Calculated properties

Crystal; Space group; Case; Functional; Calculated band gap [eV]
Al1 Ba2 O6 Sb1; Fm-3m, cubic; cell parameters taken from Sr2AlSbO6; DFT-LDA; 2.16